crystal & space group & case & method & remark & result \\
\hline
Si surface vacancy on WSi2(101) (C11b, Si-terminated) & - & without reconstruction, thermodynamically most stable termination & PBEsol + transition-state theory with r2SCAN vibrations & the same calculation in r2SCAN missed its lab check on pure metals' adatoms; this ideal face wouldn't be stable in equilibrium; may not be converged with the cell's size & log10 [δ_sD_s (cm³/s)] across [010], 100 °C, stoichiometric compound -56.9; log10 [δ_sD_s (cm³/s)] across [010], 300 °C, stoichiometric compound -39.9; log10 [δ_sD_s (cm³/s)] across [010], 400 °C, stoichiometric compound -35.2 \\
monoclinic hafnium dioxide & - & Zr on the Hf site adjacent to Ti on the Hf site, in the q = 0 charge state & DFT (r2SCAN) & such values missed their lab check & O 1s initial-state CLS (binding-energy scale, perfect-crystal reference) of one atom at a distance of 4.1 Å from the defect centre 0.01 eV \\
α-cristobalite-type SiO2(101) with a surface fluorine concentration of 4.9 × 10¹⁸ atoms m⁻² & - & Ta atom (bonded to 5 Cl, and to F of the surface) of intact adsorbed TaCl5, adsorption density 0.61 nm⁻² & r2SCAN on r2SCAN+rVV10 geometries & - & Q_Bader of Ta (ground state) 2.51 e; Q_Bader of Ta (final state, incl. core-hole charge) 2.23 e; screening electrons gained by the adsorbate with the core hole (Bader count, which overstates charge transfer) 0.07 \\
gallium monophosphide & F-43m & substitutional In on the Ga site at the Ga core of the undissociated 60° dislocation, Burgers vector 1/2⟨110⟩, line along ⟨110⟩, glide plane (111), core structure: glide set, with a 5/7 ring and a single period, one defect per 15.4 Å of line & DFT (r2SCAN) & this method missed its lab check in Si & binding energy to the dislocation in charge state 0 (positive = attractive) 0.42 eV \\
B2H6 adsorbed on Si(100)-(2×1), with one F on each dimer atom & - & coverage 0.85 per nm², intact & r2SCAN+rVV10 & - & net charge of the adsorbed species by Bader partitioning 0.03 e; vacuum level shift ΔE_vac due to adsorption -0.22 eV \\
TS2 for Si–N bond cleavage of Si(NH2)F2–NHSiH3 by HF/H3PO4 in water, a cluster model of Si₃N₄ & - & 3 further explicit waters, etchant at 1 mol/L, its parts already together, associative path; at this point: Si-F forms and 2 H transfers & ωB97M-V/SMD//B3LYP-D4 & - & Wiberg bond index of the Si–N bond to the leaving group 0.68; IAO partial charge of the central Si 1.89 e; q_IAO(leaving N) -1.18 e; forming-bond Si–F Wiberg index 0.17 \\
gaseous NbO2(OH) & - & name: hydroxodioxoniobium & G0W0@ωB97X-D3(BJ)//ωB97X-D3(BJ) & not checked against measurements & vertical ionization energy from occupied level 7 (counted from the HOMO, degenerate levels as one) 13.7 eV; vertical ionization energy from occupied level 8 (counted from the HOMO, degenerate levels as one) 17.4 eV; vertical ionization energy from occupied level 9 (counted from the HOMO, degenerate levels as one) 27.0 eV; vertical ionization energy from occupied level 10 (counted from the HOMO, degenerate levels as one) 30.8 eV \\
dissociation of adsorbed CH3CH2OH to adsorbed CH3CHOH and H on Ir(111) with 3.1 preadsorbed acetylacetonate ligands per nm² & - & 1.61 nm² cell, acac: acetylacetonate & rev-vdW-DF2 & this method missed its lab check on clean surfaces' barriers; the layer has a lower arrangement that the search missed; the search may have missed a lower arrangement of the layer; the clean surface's cell may differ in width & ΔEa,app (covered − clean), with gas-phase reference states 0.55 eV \\
AlN(10-10) slab with each top Al terminated by a single OH and each top N by a single H & - & intact adsorbed ZrCl4, adsorption density 1.08 nm⁻² & r2SCAN on r2SCAN+rVV10 geometries & the surface is metastable, as it has a lower form & ΔVL on adsorption with respect to the adsorbate-free substrate 1.50 eV \\
an extra Y atom in amorphous Ni60Nb40 & - & relaxed from the largest voids, mean over sites & DFT (r2SCAN) & a learned potential made the glass & electrons lost by Y at the lowest-barrier hop's transition state (Bader analysis) 1.42 e; QTAIM atomic volume of Y at the saddle point of the hop with the smallest migration barrier 14.0 Å^3; Y magmom at the transition state of the easiest hop 0 μB; nearest-neighbor distance of Y at the saddle point of the lowest-barrier hop 2.46 Å \\
(110)-oriented tungsten with 3.5 × 10¹⁴ chlorine atoms/cm² added to its bare surface & - & recoil ejection of WCl from the surface, outward-normal kick to the whole WCl group incl. shared ligands, 10 W-W and 2 Cl-W bonds to the surface, W 1.91 Å below the highest atom, 0.85 nm² cell, 0 K, single trajectory at 12.74 eV recoil & r2SCAN molecular dynamics & - & peak restoring force on the WCl group 4.76 eV/Å; distance risen by the WCl when the restoring force peaks 1.74 Å; WCl exit angle relative to the normal as it clears the surface 10 deg; parallel kinetic energy E∥ of WCl on clearing the surface 0.02 eV; internal (rotational + vibrational) kinetic energy of the ejected WCl as it comes clear 0.81 eV; total kinetic energy of the slab atoms at the moment the WCl comes clear 0.67 eV \\
zinc-blende ZnS & F-43m & Mg migration by the interstitial mechanism, path: the lowest for long-range travel, charge +2 & DFT (r2SCAN) & a rival form or path lies close; not checked against measurements & lowest principal value of the migration dipole tensor, P_saddle − ⟨P_ground⟩ with the ground state averaged over its orientations (positive when it dilates the lattice) -2.3 eV; middle principal value of the elastic dipole difference between the transition state and the orientational average of the ground state, positive for expansion 3.1 eV; maximum eigenvalue of the elastic dipole difference P_saddle − ⟨Pgs⟩, with ⟨ ⟩ the average over orientations (positive = expansive) 3.1 eV \\
cubic aluminium antimonide & - & vanadium on the Al site, at the chemical-potential limit giving the lowest formation energy, Δμ(V) = -0.36 eV, Δμ(Al) = -0.36 eV (elemental references) & r2SCAN+rVV10 with HSE06 band edges & a lower state may be missing; not checked against measurements & formation energy in the +2 charge state with the Fermi level at the valence band maximum 2.17 eV \\
interstitial H in amorphous In-Si oxide (In:Si = 5:1) & - & 155-atom sample no. 3 & hybrid DFT (HSE06) & a learned potential made the glass; not checked against measurements; the RPA puts such levels lower in energy & (+1/-1) CTL below the CBM (minimum-energy site for each charge, hydridic H only at -1) -0.78 eV; +1/-1 transition level depth below the conduction band edge, from the global-minimum site of each charge state -0.40 eV \\
Si vacancy near the SiO2/Si(111) interface & - & Si side of interface 1, 4.0 Å in, site bound to 4 Si & hybrid DFT (HSE06) & one site in one model & total spin moment in charge state -1 1 μB; closest Si–Si distance across the vacancy at charge -1 2.79 Å; largest local magnetic moment by Hirshfeld analysis, on Si, charge state -1 0.26 μB \\
clean Ta(110) & - & ordered monolayer of the alkyne C6H10 (R-C≡CH → RCC* + ½ H2, R = butyl), 3.72 molecules per square nanometre, with 2 in the computational cell & r2SCAN+rVV10 on rev-vdW-DF2 geometries & not checked against measurements & monolayer formation energy per molecule from the uncoated substrate and the vapor (negative values favorable) -4.63 eV; work function of the bare surface 5.01 eV \\
clean Mo(110) & - & C atom (bonded to 3 H and C; one of 8 alike) of intact adsorbed Hf(NEt2)4, adsorption density 0.65 nm⁻² & r2SCAN on r2SCAN+rVV10 geometries & - & Q_Bader of C (ground state) -0.04 e; Q_Bader of C (final state, incl. core-hole charge) -1.14 e; screening electrons gained by the adsorbate with the core hole (Bader count, which overstates charge transfer) 0.56; difference between the highest and lowest initial-state C 1s shifts of like atoms 0.40 eV \\
clean Rh(111) & - & band of the up-and-down vibration of H bonded to three Rh (one mode per cell) at the reacting site before the step Me* + H* → CH4 (earlier: CH4 dissociates at a bond to H), 1.0 nm² surface cell & r2SCAN+rVV10 & not checked against measurements & infrared intensity per cell for polarization perpendicular to the surface 0.1 km/mol \\
product complex of the gas-phase ligand exchange Ta((CH3)3CN)(N(CH3)2)3 + Al(CH3)2Cl → Ta((CH3)3CN)(N(CH3)2)2Cl + Al(N(CH3)2)(CH3)2 & - & multiplicity = 1 & ωB97M-V//ωB97X-D3(BJ) & not checked against measurements & ΔH(298 K) relative to separated reactants -200.2 kJ mol⁻¹ \\
α-niobium(IV) oxide & - & C on the O site, 16f Wyckoff site, 3 Nb neighbours, mean distance 2.04 Å & DD-RSH-CAM & a lower state may be missing; a charge may not be stable & acceptor level (-1/0) above Ev 0.98 eV; acceptor level (-1/0) below Ec 0.55 eV; double acceptor level (-2/-1) above Ev 1.05 eV; double acceptor level (-2/-1) below Ec 0.48 eV \\
a-Ga2O3 & - & O atom (bonded to 3 Ga; 3.01 Å from the defect) at an O vacancy holding one H (charge +1; as H on metal; the missing O was bonded to 3 Ga; nearest metals Ga at 1.7 Å, Ga at 1.9 Å, Ga at 2.8 Å, Ga at 2.9 Å and Ga at 3.2 Å) & DFT (r2SCAN) & such values missed their lab check; a learned potential made the glass & ¹⁷O quadrupole coupling constant (C_Q) 5.60 MHz; electric-field-gradient (EFG) asymmetry η 0.50 \\
amorphous Ga-Zn oxide (Ga:Zn = 1:5) & - & Zn atom (bonded to 4 O; 3.15 Å from the defect) at an O vacancy (charge 0; the missing O was bonded to 1 Ga and 3 Zn; nearest metals Ga at 1.5 Å, Zn at 1.6 Å, Zn at 2.7 Å, Zn at 2.8 Å and Zn at 3.1 Å) & HSE06 on r2SCAN geometries & such values missed their lab check; a learned potential made the glass & C_Q(⁶⁷Zn) -7.9 MHz \\
rutile tin(IV) oxide & P4_2/mnm & Cr on the Sn site, charge +2, spin 1, about C2v symmetry, nucleus: Sn with 6 O at 2.02 to 2.21 Å, 4.08 Å from the atom with the most spin, mean of 2 alike & PBEsol on HSE06 geometries & the isotropic part lacks core polarization & ¹¹⁹Sn isotropic hyperfine parameter 75.9 MHz; anisotropic part (A∥ − a)/2 of the ¹¹⁹Sn hyperfine interaction 2.09 MHz \\
second transition state in the aqueous cleavage of the B-O bond of BF2-OSi(OH)3 (a cluster model of borosilicate glass) by OH⁻ with N(CH3)4⁺ & - & 3 further explicit waters, etchant at 1 mol/L, its parts already together, associative path; at this point: 3 H transfers & B3LYP-D4/C-PCM & - & B–O distance to the leaving group 1.589 Å; abs(ν_imag) 658 cm⁻¹ \\